P42/nmc ZrO2(100) on F-43m CdS(110) by r2SCAN+rVV10 -> work of interfacial separation 0.674 J/m², minimum distance across the interface d_min 2.24 angstrom, dipole-induced potential shift at the interface -1.45 eV
hexagonal Ho (10-10)/cubic Dy₂O₃ (110) interface by r2SCAN+rVV10 (remark: this method failed a lab check: work of separation) -> work of interfacial separation 2.20 J/m²
hexagonal NbSe₂ (0001)/zircon-type YVO₄ (100) interface by r2SCAN+rVV10 (remark: this method failed a lab check: work of separation) -> work of interfacial separation 0.386 J/m²
tetragonal TeO₂ (110)/trigonal HfSe₂ (0001) interface by r2SCAN+rVV10 -> work of interfacial separation 0.206 J/m², minimum distance across the interface d_min 3.28 angstrom, dipole-induced potential shift at the interface 0.0274 eV
P63/mmc InGaO3(0001) on P-6m2 GaSe(0001) by r2SCAN+rVV10 -> work of interfacial separation 0.273 J/m², minimum distance across the interface d_min 3.13 angstrom, dipole-induced potential shift at the interface -0.667 eV
I4/mmm OsAl2(001) on I213 Hg3S2Cl2(100) by r2SCAN+rVV10 -> work of interfacial separation 2.15 J/m², minimum distance across the interface d_min 2.23 angstrom, dipole-induced potential shift at the interface -1.47 eV
cubic CoSi₂ (111)/hexagonal Hf₂S (10-10) interface, lattice match 4 by r2SCAN+rVV10 -> work of interfacial separation 2.41 J/m², minimum distance across the interface d_min 2.21 angstrom, contact potential difference Φ(CoSi₂) − Φ(Hf₂S) 0.864 eV
cubic YSb (100)/cubic K₂PtCl₆ (100) interface by r2SCAN+rVV10 (remark: this method failed a lab check: work of separation) -> work of interfacial separation 0.209 J/m²
cubic NaCl (100)/orthorhombic FeP₂ (101) interface by r2SCAN+rVV10 -> work of interfacial separation 0.336 J/m², minimum distance across the interface d_min 3.08 angstrom, dipole-induced potential shift at the interface -0.684 eV
Pa-3 PdAs2(100) on Pca21 PtGeSe(010) by r2SCAN+rVV10 (remark: this method failed a lab check: work of separation) -> work of interfacial separation 1.97 J/m²
fcc Pt (111)/hcp Os (0001) interface, lattice match 2 by r2SCAN+rVV10 -> work of interfacial separation 4.85 J/m², minimum distance across the interface d_min 2.57 angstrom, contact potential difference Φ(Pt) − Φ(Os) 0.421 eV
P63/mcm Sc5Si3(10-10) on P-6m2 WC(10-11) by r2SCAN+rVV10 -> work of interfacial separation 3.89 J/m², minimum distance across the interface d_min 2.39 angstrom, contact potential difference Φ(Sc₅Si₃) − Φ(WC) -1.18 eV
rhombohedral Ni₃C (11-23)/fcc Cu (100) interface, lattice match 2 by r2SCAN+rVV10 -> work of interfacial separation 3.79 J/m², minimum distance across the interface d_min 2.01 angstrom, contact potential difference Φ(Ni₃C) − Φ(Cu) 0.548 eV
cubic RuSi (100)/fluorite-type HgF₂ (111) interface by r2SCAN+rVV10 -> work of interfacial separation 1.98 J/m², minimum distance across the interface d_min 1.66 angstrom, dipole-induced potential shift at the interface -1.44 eV
B2 VTc (100)/fcc Cu (111) interface, lattice match 2 by r2SCAN+rVV10 -> work of interfacial separation 3.60 J/m², minimum distance across the interface d_min 2.50 angstrom, contact potential difference Φ(VTc) − Φ(Cu) -0.992 eV
Fm-3m KI(100) on I-42d CuInSe2(110), fit 2 by r2SCAN+rVV10 -> work of interfacial separation 0.242 J/m², minimum distance across the interface d_min 3.00 angstrom, dipole-induced potential shift at the interface -1.11 eV